Task: estimate the r2SCAN result for CuCa3Ge3 (C2/m, no. 12).
Answer: electrons per atom (filled shells, Cu 3d) 9.8, band centre from the Fermi level (filled shells, Cu 3d) -3.02 eV, electrons per atom (filled shells, Ge 4s) 1.6, band centre from the Fermi level (filled shells, Ge 4s) -8.37 eV, electrons per atom (filled shells, Ge 4p) 3.7 and band centre from the Fermi level (filled shells, Ge 4p) -2.25 eV

Q: What does r²SCAN+U give for CdCeKCl6 (P-31c, no. 163)?
A: The electrons per atom (filled shells, K 3p) is 6.0, the band centre from the valence band top (filled shells, K 3p) is -12.97 eV, the electrons per atom (filled shells, Ce 5d) is 1.5, the electrons per atom (filled shells, Ce 4f) is 1.2, the band centre from the valence band top (filled shells, Ce 4f) is -0.22 eV and the electrons per atom (filled shells, Cd 4d) is 10.

Q: What does r²SCAN+rVV10 give for Na2YbCdSb2 (Pmc21)?
A: The electrons per atom (filled shells, Yb 5d) is 1.8, the electrons per atom (filled shells, Yb 4f) is 13.9, the band centre from the valence band top (filled shells, Yb 4f) is -0.18 eV, the electrons per atom (filled shells, Cd 4d) is 10, the band centre from the valence band top (filled shells, Cd 4d) is -9.81 eV and the electrons per atom (filled shells, Sb 5s) is 1.6.

Q: What does r²SCAN+U give for Pu3CuRb4O12 (P1, no. 1)?
A: The electrons per atom (filled shells, Rb 4p) is 5.9, the band centre from the valence band top (filled shells, Rb 4p) is -9.37 eV, the electrons per atom (filled shells, Cu 3d) is 9.6, the band centre from the valence band top (filled shells, Cu 3d) is -0.67 eV, the electrons per atom (filled shells, Pu 6d) is 1.7 and the band centre from the valence band top (filled shells, Pu 6d) is -3.69 eV.

Task: estimate the r2SCAN result for Ga2CeH2 (P6/mmm, no. 191).
Answer: electrons per atom (filled shells, Ga 4p) 2.1, band centre from the Fermi level (filled shells, Ga 4p) -3.72 eV, electrons per atom (filled shells, H 1s) 1.0 and band centre from the Fermi level (filled shells, H 1s) -4.80 eV

Q: What does r²SCAN+rVV10 give for C20H18I2N2O6Pd (P-1, no. 2)?
A: The electrons per atom (filled shells, C 2p) is 2.6, the band centre from the valence band top (filled shells, C 2p) is -5.37 eV, the electrons per atom (filled shells, O 2p) is 4.5, the band centre from the valence band top (filled shells, O 2p) is -4.27 eV, the electrons per atom (filled shells, I 5p) is 5.4 and the band centre from the valence band top (filled shells, I 5p) is -0.94 eV.

Task: estimate the r²SCAN+U result for PbVO3 (P4mm).
Answer: electrons per atom (filled shells, Pb 6s) 1.8, band centre from the valence band top (filled shells, Pb 6s) -6.19 eV, electrons per atom (filled shells, Pb 6p) 1.0, band centre from the valence band top (filled shells, Pb 6p) -4.09 eV, electrons per atom (filled shells, V 3d) 3.0 and band centre from the valence band top (filled shells, V 3d) -3.59 eV

Task: estimate the r2SCAN result for Ge3Sb4O12 (I-43d, no. 220).
Answer: electrons per atom (filled shells, Sb 5p) 1.4, band centre from the valence band top (filled shells, Sb 5p) -3.63 eV, electrons per atom (filled shells, O 2p) 5.1 and band centre from the valence band top (filled shells, O 2p) -3.12 eV

Q: What does r²SCAN+U give for KLiMnCO7P (P21, no. 4)?
A: The electrons per atom (filled shells, P 3p) is 1.0, the band centre from the valence band top (filled shells, P 3p) is -5.30 eV, the electrons per atom (filled shells, O 2p) is 5.0 and the band centre from the valence band top (filled shells, O 2p) is -3.13 eV.

Task: estimate the r2SCAN result for AlAg3La3 (C2/m, no. 12).
Answer: electrons per atom (filled shells, La 5d) 2.2, band centre from the Fermi level (filled shells, La 5d) -1.60 eV, electrons per atom (filled shells, La 4f) 0.1, band centre from the Fermi level (filled shells, La 4f) -1.43 eV, electrons per atom (filled shells, Ag 4d) 9.7 and band centre from the Fermi level (filled shells, Ag 4d) -5.24 eV

Q: What does r2SCAN give for LaRh2SnP (P4/nmm)?
A: The electrons per atom (filled shells, Sn 5s) is 1.3, the band centre from the Fermi level (filled shells, Sn 5s) is -7.86 eV, the electrons per atom (filled shells, Sn 5p) is 2.6, the band centre from the Fermi level (filled shells, Sn 5p) is -2.91 eV, the electrons per atom (filled shells, P 3p) is 3.5 and the band centre from the Fermi level (filled shells, P 3p) is -4.04 eV.

Q: What does r2SCAN give for Al8ZrC7 (R-3m, no. 166)?
A: The electrons per atom (filled shells, Zr 4d) is 2.7, the electrons per atom (filled shells, Al 3p) is 1.5, the electrons per atom (filled shells, C 2p) is 3.8 and the band centre from the Fermi level (filled shells, C 2p) is -2.95 eV.

Task: estimate the r2SCAN result for TiZn2O4 (Imma, no. 74).
Answer: electrons per atom (filled shells, Zn 3d) 9.9, band centre from the valence band top (filled shells, Zn 3d) -4.75 eV, electrons per atom (filled shells, Ti 3d) 1.9, band centre from the valence band top (filled shells, Ti 3d) -4.02 eV, electrons per atom (filled shells, O 2p) 5.1 and band centre from the valence band top (filled shells, O 2p) -3.25 eV

Q: What does r²SCAN+rVV10 give for Y2LiKSe4 (Cmcm, no. 63)?
A: The electrons per atom (filled shells, K 3p) is 6.0, the band centre from the valence band top (filled shells, K 3p) is -12.84 eV, the electrons per atom (filled shells, Y 4d) is 1.8, the electrons per atom (filled shells, Se 4p) is 4.9 and the band centre from the valence band top (filled shells, Se 4p) is -1.63 eV.

Q: What does r²SCAN+U give for PuNaO2 (C2/c, no. 15)?
A: The electrons per atom (filled shells, Pu 6d) is 1.3, the band centre from the valence band top (filled shells, Pu 6d) is -4.65 eV, the electrons per atom (filled shells, Pu 5f) is 5.3, the band centre from the valence band top (filled shells, Pu 5f) is -0.90 eV, the electrons per atom (filled shells, O 2p) is 4.9 and the band centre from the valence band top (filled shells, O 2p) is -4.17 eV.

Q: What does r²SCAN+rVV10 give for C16H32Co3N6O16S2 (P-1, no. 2)?
A: The electrons per atom (filled shells, C 2p) is 2.5, the band centre from the valence band top (filled shells, C 2p) is -6.34 eV, the electrons per atom (filled shells, O 2p) is 4.8, the band centre from the valence band top (filled shells, O 2p) is -4.66 eV, the electrons per atom (filled shells, S 3p) is 1.2 and the band centre from the valence band top (filled shells, S 3p) is -7.59 eV.